DFT results

Within DFT-r2SCAN, Pd7Cd4Ga6 [Im-3m] is found to have a formation energy of -0.45 eV/atom.

Zn4ZrTi5O16 [Cm] was studied in r2SCANh, where its formation energy equals -2.83 eV/atom.